compound; system; theory; remark; log10 of the uptake rate on oxidised TiN over that on SiO2 (150 °C); log10 of the uptake rate on oxidised TiN over that on SiO2 (250 °C); log10 of the uptake rate on oxidised TiN over that on SiO2 (350 °C)
TiN(111), with a full layer of O in the places of the next N, and H on one O in three versus amorphous SiO2 with 4.1 OH per nm²; initial uptake of HfI4 with no inhibitor, precursor at 10 Pa; transition-state theory on rev-vdW-DF2//r2SCAN+rVV10 (no better than guessing on published processes); "this method missed its lab check on sticking probabilities; first steps on ideal surfaces, not a film's selectivity; one patch of a glass that a learned potential made; the reference surface relaxed to a lower form; the slab has a lower form; this approach missed its lab check on selectivity"; 0.0; -0.3; -0.8